Computed values

DFT-PBEsol run on As2 V1 Y1 [P4/mmm, No. 123], +3% biaxial strain in (001), no Poisson relaxation finished: total magnetic moment per atom = 0.00 μB/atom
optB86b-vdW run on Fe1 Si1 [P213, No. 198], cell parameters taken from RuSi finished: total magnetic moment per atom = 0.51 μB/atom [measured: unstrained Fe1 Si1 (phase not stated): saturation moment per atom 0.1 μB (5 K, disordered alloy, per Fe atom, magnetisation measurements)]